Within PBEsol on r2SCAN geometries, the recoil ejection of HfF from the surface of rearranged form of amorphous HfO2 with F, then modified (O replaced by 2 F: 3.3 per nm²) (kick along the outward normal to the group HfF as a whole, which has 1 Hf-O and 5 Hf-F bonds to the surface and whose Hf lies 2.21 Å below the highest atom, 1.19 nm² cell at 0 K) (remark: not checked against measurements; a learned potential made the glass) is found to have a frozen-atom removal energy (to take neutral HfF far away with every atom frozen) of 20.93 eV. The recoil ejection of Ge from the surface of bare (100) face of Si0.5Ge0.5 reconstructed into a p(2×2) pattern of tilted dimers (Ge pushed directly away from the surface along its normal, 3 Ge-Ge and 1 Ge-Si bonds holding it, 1.50 Å beneath the uppermost atom, 1.22 nm² cell at 0 K) was studied in DFT (r2SCAN) (remark: not checked against measurements), where its frozen-atom removal energy (to take neutral Ge far away with every atom frozen) equals 6.74 eV. The recoil ejection of N from the surface of clean Cu(111) surface after addition of 18.2 N/nm² (outermost surface N, 4-fold coordinated to Cu, kicked straight out along the normal, lateral cell area 0.66 nm², 0 K) was studied in RPBE on r2SCAN geometries (remark: the same calculation in r2SCAN missed its lab check on differences between elements' cohesive energies), where its frozen-atom removal energy (to take neutral N far away with every atom frozen) equals 5.13 eV. The recoil ejection of MoCl from the surface of clean Mo(110) surface after addition of 3.6 Cl/nm² (kick along the outward normal to the group MoCl as a whole with ligands that it shared with its neighbours, which has 10 Mo-Mo and 2 Cl-Mo bonds to the surface and whose Mo lies 1.92 Å below the highest atom, 0.84 nm² cell at 0 K) was studied in PBEsol on r2SCAN geometries (remark: the same calculation in r2SCAN missed its lab check on differences between elements' cohesive energies), where its frozen-atom removal energy (to take neutral MoCl far away with every atom frozen) equals 10.12 eV.